Calculated properties

- TlAgCeF₆ (P-31c): DFT (r2SCAN) formation energy -2.9 eV/atom